tetragonal MnFeSe2 (P-4m2, #115) (lattice parameters set to MnFeS2 values) was studied in N12-SX (remark: doubtful), where its max. atomic spin moment ms equals 3.674 Bohr magnetons.
Mg2Cd3Se5 (I-4m2) (+0.5% biaxial strain in the (001) plane) was studied in r2SCAN+rVV10, where its strain energy per atom equals 0.176 meV atom⁻¹ and its mean biaxial stress (tension positive) equals 0.203 GPa.